Calculated properties

Q: What does PBEsol give for RbH$_2$OF (010) [Pnma] (4.1 Å thick) (remark: doubtful: the cells may differ in a second way, such as a distortion that only some of them made, so their differences needn't come from the stated change)?
A: The VBM depth below vacuum is 6.06 eV.

Task: estimate the PBEsol result for a (11$\bar{2}$0)-oriented surface of Ir$_3$Zn intermetallic [P$\bar{6}$m2] (4.1 Å thick).
Answer: E$_{vac}$ − E$_F$ 4.88 eV

Task: estimate the LDA result for Ta$_2$Ni$_3$PdAu$_2$ intermetallic [C222].
Answer: calculated E$_g$ 0.00 eV

Q: What does PET-OMat-S (machine-learned potential) give for zirconium on the nickel site (Zr$_\text{Ni}$) in Cu3Au-type Ni$_3$Sn (sublattice concentration 1/24)?
A: The ΔE$_{sub}$ is -0.11 eV.

Q: What does r2SCAN+SOC give for the (100) surface of Ca4Sb2N [I4/mmm] (11.8 Å film)?
A: The density of electronic states g(E) within roughly 0.2 eV on either side of the Fermi level is 0.554 states/eV per atom.

Task: estimate the N12 result for In substituting for Au in Pd9Au2Ag [P4/mmm] (25% In).
Answer: density of electronic states g(E) within roughly 0.4 eV on either side of the Fermi level 1.039 states/eV per atom

Task: estimate the HSE06 result for a (101)-oriented surface of Mg$_5$In$_4$Al intermetallic [P4/mmm] (9.4 Å thick) (remark: doubtful).
Answer: density of electronic states g(E) within roughly 0.2 eV on either side of the Fermi level 0.411 states/eV per atom

Task: estimate the r2SCAN result for a (11-20) film of Mn2ZnC (about 8 Å thick (on the ordered crystal's own axes), with Cu for the outermost Mn) (remark: doubtful).
Answer: E$_{vac}$ − E$_F$ 4.56 eV

Task: estimate the SevenNet-0 (machine-learned potential) result for CoPt$_5$ intermetallic [P4/mmm].
Answer: incompressibility 212 GPa

Task: estimate the r2SCAN result for a (100)-oriented surface of Ca$_2$Pd$_2$Bi intermetallic [C2/c] (14.6 Å thick).
Answer: average nearest-neighbor distance 2.789 angstrom, slab thickness between the outermost nuclei 12.66 angstrom and smallest interatomic separation 2.678 angstrom

Task: estimate the r2SCAN result for a neutral vacant titanium site (Va$_\text{Ti}$) in Ti$_2$Ir intermetallic [I4/mmm] (Ir-rich limit, 27-atom supercell).
Answer: defect formation energy 2.71 eV

Q: What does PBEsol give for a (110) film of La2AuGe (about 10 Å thick (on the ordered crystal's own axes))?
A: The E$_{vac}$ − E$_F$ is 2.88 eV.

Task: estimate the HSE06 result for CdGaSbSe [R3m].
Answer: calculated maximum gap around the Fermi energy 0.929 eV and calculated HOMO-LUMO energy gap ΔE$_{HL}$ 0.929 eV

Q: What does LDA give for HgZnSTe [Cm] (remark: doubtful: it includes the strain energy of another functional's geometry)?
A: The formation enthalpy is -0.34 eV/atom.

Task: estimate the HISS result for a nanosheet of CoSeBr [C2/m] (number of layers: 1).
Answer: calculated E$_g$ 2.63 eV

Q: What does r2SCAN-L give for a neutral vacant tin site (Va$_\text{Sn}$) (site 1 of 3) in TiSn$_3$S$_5$Se$_3$ [P1] (supercell size: 24 atoms, reference: pure elements) (remark: doubtful: it includes the strain energy of another functional's geometry)?
A: The defect formation energy is 2.97 eV.

Q: What does TM give for a sheet of InSbSe3 (remark: doubtful)?
A: The CBM depth below vacuum is 4.53 eV.

Task: estimate the rev-vdW-DF2 result for a neutral vacant tantalum site (Va$_\text{Ta}$) (site 2 of 2) in HfTa$_2$Nb$_3$C$_6$ (hafnium tantalum niobium carbide) [P3m1] (simulation box of 48 atoms).
Answer: density of electronic states g(E) within roughly 0.4 eV on either side of the Fermi level 0.306 states/eV per atom

Task: estimate the r2SCAN+D3(BJ)+SOC result for zinc on the germanium site (Zn$_\text{Ge}$) in V$_6$GeSb [Pm$\bar{3}$] (sublattice concentration 1/4).
Answer: density of electronic states g(E) within roughly 0.4 eV on either side of the Fermi level 1.121 states/eV per atom

Q: What does LDA give for MgZn$_3$S$_2$Se$_2$ [Pmm2]?
A: The calculated E$_g$ is 1.48 eV.

Task: estimate the r2SCAN result for a (010)-oriented surface of MgZnS$_2$ (magnesium zinc sulfide) [Pmc2$_1$] (6.8 Å thick).
Answer: CBM depth below vacuum 2.91 eV

Q: What does HSE06 give for YInCu$_2$Sn$_2$S$_6$ [C2] (remark: doubtful: it includes the strain energy of another functional's geometry)?
A: The mixing energy relative to YCuSnS$_3$ and InCuSnS$_3$ in the Ama2 structure is 2.385 meV per atom.

Q: What does vdW-DF give for lead on the hafnium site (Pb$_\text{Hf}$) (8-fold site) in Hf$_5$Ge$_3$ (hafnium germanide) [P6$_3$/mcm] (sublattice concentration 1/20) (remark: doubtful: it includes the strain energy of another functional's geometry)?
A: The ΔE$_{sub}$ is 3.34 eV.

Q: What does r2SCAN-L give for MnCo$_2$PdNi$_4$ intermetallic [P$\bar{4}$m2]?
A: The net spin moment is 1.19 μB/atom.